the reaction AlH2Cl* → AlH2* + Cl* on Ir(111)
functional: RPBE//rev-vdW-DF2
remark: the barrier may be far too high, as the path may not begin at the reactant's lowest pose
apparent activation energy relative to the gas-phase reactant: -1.87 eV

the gas-phase abstraction Ni(acac)2 + OH → Ni(CH3C(O)CHC(CH2)O)(acac) + H2O, acac: acetylacetonate
functional: transition-state theory with Eckart tunneling on PW6B95-D3(BJ)//ωB97X-D3(BJ)
remark: not checked against measurements; a ground state's spin is unsure
log10(k_∞/cm³ molecule⁻¹ s⁻¹) at 100 °C: -14.2
log10(k_∞/cm³ molecule⁻¹ s⁻¹) at 200 °C: -14.1
log10(k_∞/cm³ molecule⁻¹ s⁻¹) at 300 °C: -14.0
log10(k_∞/cm³ molecule⁻¹ s⁻¹) at 400 °C: -13.9